Calculated properties

At the r²SCAN+D3(BJ) level, VPt₃Te₈ (vanadium platinum telluride) [P3̄m1, no. 164] shows a mean density of states in a window of roughly ±0.4 eV centred on E_F of 0.431 states/eV per atom, a spin polarization near E_F of 42.51 % and a largest local spin magnetic moment μ_spin of 2.174 Bohr magnetons.

According to r²SCAN, ordered CdGeAs₁.₅P₀.₅ [C2, no. 5] has an average distance d_avg from P to the 4 nearest atoms of 2.460 Å and an average distance d_avg from As to the 4 nearest atoms of 2.545 Å.

According to PBEsol, the intermetallic ZrAuIn(101̄0) surface [P6̄2m, no. 189] (12.4 Å film) has a mean density of states in a window of roughly ±0.2 eV centred on E_F of 0.824 states/eV per atom.

At the HSE06 level, ordered Sc₂S₂.₅Se₀.₅ [C2/m, no. 12] shows a calculated E_g (direct) of 1.025 eV.

At the r²SCAN+SOC level, the intermetallic RuRh₂Pt(100) surface [I4̄m2, no. 119] (3.8 Å film) shows a calculated band gap of 0.00 eV.

At the r²SCAN+D3(BJ) level, Zn₂In₂S₅ (zinc indium sulfide) [R3m, no. 160] shows an E_form of -0.85 eV per atom.

At the r²SCAN+rVV10 level, neutral Al on the In site (Al_In) (site 1 of 3) in In₅AlAs₆ (indium aluminum arsenide) [R3, no. 146] (24-atom cell, from the pure elements) shows a formation enthalpy of -0.46 eV.

According to r²SCAN+rVV10, Zn at the Ga position (Zn_Ga) in a sheet of HgGaTeI (1 in 9) (remark: doubtful) has an ionisation energy of 5.45 eV.

According to r²SCAN, a neutral Bi-on-Ge antisite in Y4GeBi2Te [P2/m] (32-atom cell) has a mean density of states in a window of roughly ±0.4 eV centred on E_F of 0.180 states/eV per atom.

According to HSE06, the intermetallic Sr₂AgGa(010) surface [Amm2, no. 38] (9.1 Å film) (remark: doubtful) has a mean density of states in a window of roughly ±0.2 eV centred on E_F of 0.573 states/eV per atom.

At the r²SCAN+D4 level, the (110) surface of Sr5N2Se2 [C2/m] (9.2 Å film) shows a calculated E_g (direct) of 1.126 eV.

According to r²SCAN, Sr₂HfSnO₆ (strontium hafnium tin oxide) [I4/m, no. 87] has a calculated widest DOS gap near the Fermi level E_F of 4.949 eV and a calculated energy gap between occupied and unoccupied states of 4.949 eV.

At the PBEsol level, Ti5C2N3 [Immm] shows a volume per atom of 9.5 Å^3/atom.

At the rev-vdW-DF2 level, CaMgP₂TeSe₅ [P1, no. 1] shows a volume per atom of 26.4 Å^3/atom.

According to r²SCAN+rVV10, Pb₂Ti₃O₈ (lead titanium oxide) [C2/m, no. 12] has a hole effective mass (harmonic mean over directions) of 0.635 m0.

According to SG4, Cd₅ZnS₃Se₃ [Pm, no. 6] has a calculated widest DOS gap near the Fermi level E_F of 0.787 eV and a calculated energy gap between occupied and unoccupied states of 0.787 eV.

According to PET-OMAD-S (machine-learned potential), Au substituting for Cu in SrNiCuSi [P-6m2] (1 in 8) has a substitution energy E_sub of -0.22 eV.

According to r²SCAN, Sr₂CoPtN (strontium cobalt platinum nitride) [P4/mmm, no. 123] has a cell length a of 5.356 Å and a c-axis lattice parameter of 3.484 Å.

At the PET-MAD-S 1.6 (machine-learned potential) level, Ta₅CdSe₁₂ (tantalum cadmium selenide) [Cm, no. 8] (middle pair) (remark: doubtful: it includes the strain energy of another functional's geometry) shows an E(pair) − E(isolated defects) of -0.216 eV.

According to PBEsol, Sn at the Sb position (Sn_Sb) (site 2 of 3) in ordered InAs₀.₄Sb₀.₆ [Cm, no. 8] (1 in 9) has a substitution energy E_sub of 0.67 eV.

At the PBEsol level, Y₂CuGeBi [P6₃/mmc, no. 194] shows a mean density of states in a window of roughly ±0.4 eV centred on E_F of 0.275 states/eV per atom.

According to MACE-MPA-0 (machine-learned potential), the (11-20) surface of delta-Pd2Al3 [P-3m1] (4.2 Å film) has an E_surf of 1.18 J m⁻².

According to PBEsol, Ti substituting for Yb in YbHg [Pm-3m] (1 in 16) (remark: doubtful: the average over energy may be far from the value at the Fermi level itself, and can even change the other way) has a mean density of states in a window of roughly ±0.4 eV centred on E_F of 5.100 states/eV per atom.

At the r²SCAN+SOC level, a neutral C vacancy (V_C) (next to 1 Nb, 4 Ta and 1 Ti) in TiTa₂NbC₄ (titanium tantalum niobium carbide) [P4/mmm, no. 123] (32-atom cell, from the pure elements) shows a formation enthalpy of 1.02 eV.

According to r²SCAN, the (100) face of LaVO₄ (lanthanum vanadium oxide) [P4/nbm, no. 125] (8.6 Å film) has a conduction band minimum below the vacuum level of 3.98 eV.

At the HSE06 level, Se at the Cl position (Se_Cl) in K₂MnCl₆ (potassium manganese chloride) [Fm3̄m, no. 225] (1 in 24) (remark: doubtful) shows a calculated widest DOS gap near the Fermi level E_F of 1.148 eV.

At the PBEsol level, the intermetallic Co₅Pt₄(110) surface [I4/mmm, no. 139] (11.1 Å film) shows a workfunction of 5.26 eV.

According to MACE-MPA-0 (machine-learned potential), Ta at the Pt position (Ta_Pt) in NbSnPtS₆ (niobium tin platinum sulfide) [P3m1, no. 156] (1 in 4) (remark: doubtful: it includes the strain energy of another functional's geometry) has a substitution energy E_sub of -1.41 eV.

According to optB86b-vdW+U, In at the Cd position (In_Cd) in ordered Mg₀.₄Cd₀.₄Zn₀.₂Te [I4̄m2, no. 119] (25% In) (remark: doubtful) has a total magnetic moment per cell of 0.255 Bohr magnetons and a largest local spin magnetic moment μ_spin of 0.055 Bohr magnetons.

According to PBEsol, V₂MoB₄ (vanadium molybdenum boride) [Immm, no. 71] has a volume per atom of 8.7 Å^3/atom.

At the WC level, a neutral Hg vacancy (V_Hg) (site 4 of 7) in Hg₇Se₃Te₄ [Cm, no. 8] (42-atom cell, from the pure elements) (remark: doubtful: it includes the strain energy of another functional's geometry) shows a formation enthalpy of 1.77 eV.

According to r²SCAN+SOC, intermetallic Hf₃AuCu₂Zn₃ [P6̄2m, no. 189] (remark: doubtful: it includes the strain energy of another functional's geometry) has an E_form of -0.32 eV per atom.